Formula & System & Functional & Remark & Result \\
\hline
Ti atom inserted into amorphous W$_{2}$N & atom relaxed after insertion at the largest voids, unweighted mean over sites & DFT (r2SCAN) & this method missed its lab check; a learned potential made the glass; other atoms move most in some hops; the glass settled further at some sites; a lower path may be missing; single hops understate the barrier to diffusion & lowest hopping barrier (single jump) 1.98 eV; dissolution energy at the saddle point of the lowest-barrier hop, relative to bulk Ti 0.19 eV \\
Sn atom inserted into amorphous Ta$_{4}$N$_{5}$ & atom relaxed after insertion at the largest voids, unweighted mean over sites & PBEsol on r2SCAN geometries & the same calculation in r2SCAN missed its lab check; a learned potential made the glass; other atoms move most in some hops; the glass settled further at some sites; single hops understate the barrier to diffusion & lowest hopping barrier (single jump) 1.91 eV; dissolution energy at the saddle point of the lowest-barrier hop, relative to bulk Sn 3.41 eV \\
Ta atom inserted into amorphous WSi$_{2}$ & atom relaxed after insertion at the largest voids, unweighted mean over sites & PBEsol on r2SCAN geometries & the same calculation in r2SCAN missed its lab check; a learned potential made the glass; single hops understate the barrier to diffusion & lowest hopping barrier (single jump) 1.56 eV; dissolution energy at the saddle point of the lowest-barrier hop, relative to bulk Ta 1.01 eV \\
Al atom inserted into amorphous Ti$_{42}$C$_{17}$N$_{41}$ & atom relaxed after insertion at the largest voids, unweighted mean over sites & RPBE on r2SCAN geometries & the same calculation in r2SCAN missed its lab check; a learned potential made the glass; some hops end in hardly any well; single hops understate the barrier to diffusion & lowest hopping barrier (single jump) 1.26 eV; dissolution energy at the saddle point of the lowest-barrier hop, relative to bulk Al 0.70 eV \\
Ru atom inserted into amorphous Cu$_{50}$Zr$_{50}$ & atom relaxed after insertion at the largest voids, unweighted mean over sites & RPBE on r2SCAN geometries & the same calculation in r2SCAN missed its lab check; a learned potential made the glass; some hops end in hardly any well; single hops understate the barrier to diffusion & lowest hopping barrier (single jump) 0.52 eV \\
Al atom inserted into amorphous Cu$_{50}$Zr$_{50}$ & atom relaxed after insertion at the largest voids, unweighted mean over sites & RPBE on r2SCAN geometries & the same calculation in r2SCAN missed its lab check; a learned potential made the glass; other atoms move most in some hops; single hops understate the barrier to diffusion & lowest hopping barrier (single jump) 0.64 eV \\
Na atom inserted into amorphous Ta$_{50}$Si$_{20}$N$_{30}$ & atom relaxed after insertion at the largest voids, unweighted mean over sites & DFT (r2SCAN) & this method missed its lab check; a learned potential made the glass; some hops don't start from their lowest state; single hops understate the barrier to diffusion & lowest hopping barrier (single jump) 1.91 eV; dissolution energy at the saddle point of the lowest-barrier hop, relative to bulk Na 2.94 eV \\
Cu atom inserted into amorphous W$_{4}$N & atom relaxed after insertion at the largest voids, unweighted mean over sites & RPBE on r2SCAN geometries & the same calculation in r2SCAN missed its lab check; a learned potential made the glass; the glass settled further at some sites; single hops understate the barrier to diffusion & lowest hopping barrier (single jump) 1.43 eV; dissolution energy at the saddle point of the lowest-barrier hop, relative to bulk Cu 2.67 eV \\
Nb atom inserted into amorphous Ta$_{36}$Si$_{14}$N$_{50}$ & atom relaxed after insertion at the largest voids, unweighted mean over sites & DFT (r2SCAN) & this method missed its lab check; a learned potential made the glass; the glass settled further at some sites; some hops end in hardly any well; single hops understate the barrier to diffusion & lowest hopping barrier (single jump) 1.63 eV; dissolution energy at the saddle point of the lowest-barrier hop, relative to bulk Nb 1.42 eV \\
an extra Cu atom in amorphous Ta39Al14N47 & relaxed from the largest voids, mean over sites & RPBE on r2SCAN geometries & the same calculation in r2SCAN missed its lab check; a learned potential made the glass; single hops understate the barrier to diffusion & lowest hopping barrier (single jump) 1.10 eV; dissolution energy at the saddle point of the lowest-barrier hop, relative to bulk Cu 2.56 eV \\
an extra Y atom in amorphous Ta36Si14N50 & relaxed from the largest voids, mean over sites & DFT (r2SCAN) & this method missed its lab check; a learned potential made the glass; the glass settled further at some sites; other atoms move most in some hops; single hops understate the barrier to diffusion & lowest hopping barrier (single jump) 2.66 eV; dissolution energy at the saddle point of the lowest-barrier hop, relative to bulk Y 0.58 eV \\
Hf atom inserted into amorphous Ru$_{50}$Ta$_{50}$ & atom relaxed after insertion at the largest voids, unweighted mean over sites & DFT (r2SCAN) & this method missed its lab check; a learned potential made the glass; some hops end in hardly any well; single hops understate the barrier to diffusion & lowest hopping barrier (single jump) 1.83 eV \\
Na atom inserted into amorphous Ta$_{2}$N & atom relaxed after insertion at the largest voids, unweighted mean over sites & DFT (r2SCAN) & this method missed its lab check; a learned potential made the glass; the glass settled further at some sites; a lower path may be missing; single hops understate the barrier to diffusion & lowest hopping barrier (single jump) 2.53 eV; dissolution energy at the saddle point of the lowest-barrier hop, relative to bulk Na 3.95 eV \\
an extra Si atom in amorphous Ti38B25N37 & relaxed from the largest voids, mean over sites & DFT (r2SCAN) & this method missed its lab check; a learned potential made the glass; some hops don't start from their lowest state; single hops understate the barrier to diffusion & lowest hopping barrier (single jump) 1.73 eV; dissolution energy at the saddle point of the lowest-barrier hop, relative to bulk Si 2.66 eV \\
Ru atom inserted into amorphous Ta$_{39}$Al$_{14}$N$_{47}$ & atom relaxed after insertion at the largest voids, unweighted mean over sites & PBEsol on r2SCAN geometries & the same calculation in r2SCAN missed its lab check; a learned potential made the glass; single hops understate the barrier to diffusion & lowest hopping barrier (single jump) 1.27 eV; dissolution energy at the saddle point of the lowest-barrier hop, relative to bulk Ru 2.67 eV \\
Ti atom inserted into amorphous Ta$_{50}$Si$_{20}$N$_{30}$ & atom relaxed after insertion at the largest voids, unweighted mean over sites & DFT (r2SCAN) & this method missed its lab check; a learned potential made the glass; other atoms move most in some hops; single hops understate the barrier to diffusion & lowest hopping barrier (single jump) 2.03 eV; dissolution energy at the saddle point of the lowest-barrier hop, relative to bulk Ti 0.90 eV \\
an extra Ag atom in amorphous W2C & relaxed from the largest voids, mean over sites & DFT (r2SCAN) & this method missed its lab check; a learned potential made the glass; the glass settled further at some sites; single hops understate the barrier to diffusion & lowest hopping barrier (single jump) 2.53 eV; dissolution energy at the saddle point of the lowest-barrier hop, relative to bulk Ag 5.10 eV \\
Mg atom inserted into amorphous W$_{2}$C & atom relaxed after insertion at the largest voids, unweighted mean over sites & PBEsol on r2SCAN geometries & the same calculation in r2SCAN missed its lab check; a learned potential made the glass; single hops understate the barrier to diffusion & lowest hopping barrier (single jump) 3.01 eV; dissolution energy at the saddle point of the lowest-barrier hop, relative to bulk Mg 3.90 eV \\
an extra Ru atom in amorphous Ni50Zr50 & relaxed from the largest voids, mean over sites & RPBE on r2SCAN geometries & the same calculation in r2SCAN missed its lab check; a learned potential made the glass; other atoms move most in some hops; some hops don't start from their lowest state; single hops understate the barrier to diffusion & lowest hopping barrier (single jump) 0.77 eV \\
Mo atom inserted into amorphous Hf$_{41}$Si$_{11}$N$_{48}$ & atom relaxed after insertion at the largest voids, unweighted mean over sites & PBEsol on r2SCAN geometries & the same calculation in r2SCAN missed its lab check; a learned potential made the glass; single hops understate the barrier to diffusion & lowest hopping barrier (single jump) 1.68 eV; dissolution energy at the saddle point of the lowest-barrier hop, relative to bulk Mo 2.62 eV \\
an extra Ru atom in amorphous TiN & relaxed from the largest voids, mean over sites & DFT (r2SCAN) & this method missed its lab check; a learned potential made the glass; the glass settled further at some sites; single hops understate the barrier to diffusion & lowest hopping barrier (single jump) 1.77 eV; dissolution energy at the saddle point of the lowest-barrier hop, relative to bulk Ru 2.75 eV \\
Ge atom inserted into amorphous Ta$_{2}$N & atom relaxed after insertion at the largest voids, unweighted mean over sites & RPBE on r2SCAN geometries & the same calculation in r2SCAN missed its lab check; a learned potential made the glass; the glass settled further at some sites; other atoms move most in some hops; single hops understate the barrier to diffusion & lowest hopping barrier (single jump) 2.13 eV; dissolution energy at the saddle point of the lowest-barrier hop, relative to bulk Ge 1.91 eV \\
La atom inserted into amorphous TaN & atom relaxed after insertion at the largest voids, unweighted mean over sites & RPBE on r2SCAN geometries & the same calculation in r2SCAN missed its lab check; a learned potential made the glass; other atoms move most in some hops; some hops end in hardly any well; single hops understate the barrier to diffusion & lowest hopping barrier (single jump) 2.21 eV; dissolution energy at the saddle point of the lowest-barrier hop, relative to bulk La 2.13 eV \\
Al atom inserted into amorphous Ru$_{50}$Ta$_{50}$ & atom relaxed after insertion at the largest voids, unweighted mean over sites & RPBE on r2SCAN geometries & the same calculation in r2SCAN missed its lab check; a learned potential made the glass; single hops understate the barrier to diffusion & lowest hopping barrier (single jump) 1.24 eV \\
Mg atom inserted into amorphous Ta$_{50}$N$_{32}$O$_{18}$ & atom relaxed after insertion at the largest voids, unweighted mean over sites & PBEsol on r2SCAN geometries & the same calculation in r2SCAN missed its lab check; a learned potential made the glass; some hops don't start from their lowest state; a lower path may be missing; the glass settled further at some sites; single hops understate the barrier to diffusion & lowest hopping barrier (single jump) 1.35 eV; dissolution energy at the saddle point of the lowest-barrier hop, relative to bulk Mg 0.05 eV \\
Sn atom inserted into amorphous Ru$_{50}$Ta$_{50}$ & atom relaxed after insertion at the largest voids, unweighted mean over sites & RPBE on r2SCAN geometries & the same calculation in r2SCAN missed its lab check; a learned potential made the glass; other atoms move most in some hops; some hops end in hardly any well; single hops understate the barrier to diffusion & lowest hopping barrier (single jump) 1.55 eV \\
Bi atom inserted into amorphous TaN & atom relaxed after insertion at the largest voids, unweighted mean over sites & RPBE on r2SCAN geometries & the same calculation in r2SCAN missed its lab check; a learned potential made the glass; other atoms move most in some hops; single hops understate the barrier to diffusion & lowest hopping barrier (single jump) 2.77 eV; dissolution energy at the saddle point of the lowest-barrier hop, relative to bulk Bi 5.27 eV \\
Al atom inserted into amorphous Ir$_{45}$Ta$_{55}$ & atom relaxed after insertion at the largest voids, unweighted mean over sites & PBEsol on r2SCAN geometries & the same calculation in r2SCAN missed its lab check; a learned potential made the glass; single hops understate the barrier to diffusion & lowest hopping barrier (single jump) 1.45 eV \\
Ag atom inserted into amorphous W$_{4}$N & atom relaxed after insertion at the largest voids, unweighted mean over sites & PBEsol on r2SCAN geometries & the same calculation in r2SCAN missed its lab check; a learned potential made the glass; the glass settled further at some sites; single hops understate the barrier to diffusion & lowest hopping barrier (single jump) 2.43 eV; dissolution energy at the saddle point of the lowest-barrier hop, relative to bulk Ag 4.02 eV \\
Na atom inserted into amorphous Ta$_{75}$Si$_{25}$ & atom relaxed after insertion at the largest voids, unweighted mean over sites & DFT (r2SCAN) & this method missed its lab check; a learned potential made the glass; single hops understate the barrier to diffusion & lowest hopping barrier (single jump) 1.04 eV; dissolution energy at the saddle point of the lowest-barrier hop, relative to bulk Na 5.18 eV \\
Si atom inserted into amorphous Cu$_{50}$Ta$_{50}$ & atom relaxed after insertion at the largest voids, unweighted mean over sites & PBEsol on r2SCAN geometries & the same calculation in r2SCAN missed its lab check; a learned potential made the glass; other atoms move most in some hops; single hops understate the barrier to diffusion & lowest hopping barrier (single jump) 0.81 eV \\
Ti atom inserted into amorphous Ta$_{75}$Si$_{25}$ & atom relaxed after insertion at the largest voids, unweighted mean over sites & RPBE on r2SCAN geometries & the same calculation in r2SCAN missed its lab check; a learned potential made the glass; single hops understate the barrier to diffusion & lowest hopping barrier (single jump) 1.13 eV; dissolution energy at the saddle point of the lowest-barrier hop, relative to bulk Ti 2.14 eV \\